Computed values

DFT-PBEsol predicts that ZnHg4Se2Te3 (space group I-4m2) has an elastic constant C44 of 21.57 GPa, a Poisson's ratio (Hill average) of 0.353, a longitudinal speed of sound in a polycrystal of 2.988 km/s, a transverse speed of sound in a polycrystal of 1.423 km/s and an elastic Debye temperature of 151.8 K. PET-OMat-S (machine-learned potential) predicts that Mo3Al4 (space group I4/mmm) has an elastic constant C44 of 105.8 GPa and a Poisson's ratio (Hill average) of 0.317. PET-OMAD-S (machine-learned potential) gives TiNb2AlC2 (space group P63/mmc) an elastic constant C44 of 135.8 GPa, a Poisson's ratio (Hill average) of 0.227, a longitudinal speed of sound in a polycrystal of 7.337 km/s, a transverse speed of sound in a polycrystal of 4.360 km/s and an elastic Debye temperature of 613.3 K. MACE-MPA-0 (machine-learned potential) gives TaWIr6 (space group P-6m2) an elastic constant C44 of 165.6 GPa, a Poisson's ratio (Hill average) of 0.287, a longitudinal speed of sound in a polycrystal of 5.574 km/s, a transverse speed of sound in a polycrystal of 3.044 km/s and an elastic Debye temperature of 410.8 K. PET-OMat-S (machine-learned potential) predicts that Hf2TiGe2 (space group P4/mbm) has an elastic constant C44 of 105.3 GPa, a Poisson's ratio (Hill average) of 0.260, a longitudinal speed of sound in a polycrystal of 4.811 km/s, a transverse speed of sound in a polycrystal of 2.739 km/s and an elastic Debye temperature of 345.3 K. MACE-MPA-0 (machine-learned potential) gives ZrCo7 (space group P-6m2) (in the TiCo7 lattice) an elastic constant C44 of 66.38 GPa, a Poisson's ratio (Hill average) of 0.369, a longitudinal speed of sound in a polycrystal of 6.221 km/s, a transverse speed of sound in a polycrystal of 2.833 km/s and an elastic Debye temperature of 423.8 K. SevenNet-l3i5 (machine-learned potential) predicts that Ni5PdIn2 (space group I4/mmm) has an elastic constant C44 of 73.09 GPa, a Poisson's ratio (Hill average) of 0.334, a longitudinal speed of sound in a polycrystal of 4.679 km/s, a transverse speed of sound in a polycrystal of 2.339 km/s and an elastic Debye temperature of 325.9 K. DFT-PBEsol gives Mg3Hg3Se5Te (space group P3m1) an elastic constant C44 of 11.91 GPa, a Poisson's ratio (Hill average) of 0.368, a longitudinal speed of sound in a polycrystal of 3.339 km/s, a transverse speed of sound in a polycrystal of 1.525 km/s and an elastic Debye temperature of 167.5 K. SevenNet-0 (machine-learned potential) predicts that Ti5Fe4Ni (space group P4/mmm) has an elastic constant C44 of 14.75 GPa, a Poisson's ratio (Hill average) of 0.434, a longitudinal speed of sound in a polycrystal of 5.840 km/s, a transverse speed of sound in a polycrystal of 1.995 km/s and an elastic Debye temperature of 286.5 K. SevenNet-l3i5 (machine-learned potential) gives RuGaF6 (space group R-3) an elastic constant C44 of 51.29 GPa, a Poisson's ratio (Hill average) of 0.177, a longitudinal speed of sound in a polycrystal of 4.115 km/s, a transverse speed of sound in a polycrystal of 2.576 km/s and an elastic Debye temperature of 361.3 K. vdW-DF2 predicts that InAl5PSb5 (space group P3m1) has an elastic constant C44 of 22.72 GPa, a Poisson's ratio (Hill average) of 0.244, a Vickers hardness (empirical estimate) of 3.809 GPa, a longitudinal speed of sound in a polycrystal of 4.365 km/s, a transverse speed of sound in a polycrystal of 2.541 km/s and an elastic Debye temperature of 265.7 K. PET-OMat-S (machine-learned potential) gives Hf2CrN (space group P63/mmc) (remark: not the ground state) an elastic constant C44 of 60.07 GPa, a Poisson's ratio (Hill average) of 0.268, a longitudinal speed of sound in a polycrystal of 4.484 km/s, a transverse speed of sound in a polycrystal of 2.524 km/s and an elastic Debye temperature of 335.7 K. optB88-vdW gives Pb (space group I4/mmm) an elastic constant C44 of 13.71 GPa. PET-OMAD-S (machine-learned potential) predicts that V7Mo (space group P4/mmm) has an elastic constant C44 of 2.22 GPa and a Poisson's ratio (Hill average) of 0.465. PET-OMat-S (machine-learned potential) gives LaZr2Pd2 (space group I4/mmm) an elastic constant C44 of 23.69 GPa, a Poisson's ratio (Hill average) of 0.351, a longitudinal speed of sound in a polycrystal of 4.184 km/s, a transverse speed of sound in a polycrystal of 2.002 km/s and an elastic Debye temperature of 232.9 K. MACE-MPA-0 (machine-learned potential) predicts that Mo4Fe (space group I4/m) has an elastic constant C44 of 82.96 GPa, a Poisson's ratio (Hill average) of 0.336, a longitudinal speed of sound in a polycrystal of 6.025 km/s, a transverse speed of sound in a polycrystal of 2.996 km/s and an elastic Debye temperature of 405.5 K.